According to PBEsol+SOC, SnNi6Cr in P4/mmm, No. 123 has a mean density of states in a window of roughly ±0.2 eV centred on E_F of 0.935 states/eV per atom, a maximum spin magnetic moment on a single atom of 1.700 μ_B and a maximum absolute local orbital moment of 0.012 μ_B.